DFT results

Q: What does r2SCAN+rVV10 give for an F atom (in F5W; bonded to W, and to Mg of the surface; one of 3 alike) of the adsorbed product of the step WF6 → WF5* + F* on bare MgO(100) surface (at a coverage of 0.71/nm²) (remark: the product may have lower forms)?
A: The r(F-W) is 2.00 Å, the adsorbate–surface F–Mg bond length is 2.02 Å and the perpendicular height above the outermost heavy atom of the adsorbate-free substrate is 2.1 Å.

Q: What does r2SCAN+rVV10 give for an F atom (in F4W; bonded to W, and to Ta of the surface; one of 3 alike) of reacted WF6 (split into F4W (on Ta) and 2 × F (on Ta)) on clean Ta(110) surface (at a coverage of 0.81/nm²) (remark: other products may be lower)?
A: The r(F-W) is 2.02 Å, the adsorbate–surface F–Ta bond length is 2.12 Å and the perpendicular height above the outermost heavy atom of the adsorbate-free substrate is 2.4 Å.